r2SCAN ΔSCF on r2SCAN+rVV10 geometries run on hydroxylated wurtzite ZnO(0001) surface with 5.6 OH per nm² in bridge sites, surface Zn atom (bonded to 3 O; 1.5 Å below the adsorbate-free surface's top heavy atom) beside reacted AlMe2Cl (split into C2H6Al (on O) and Cl (on Zn)), adsorbed at an areal density of 0.92/nm² (remark: its lab check passed, but had no case like this; the slab has an unscreened polarization field; other products may be lower) finished: final-state (screening) contribution to the Zn 2p3/2 binding energy shift from the substrate line = 0.07 eV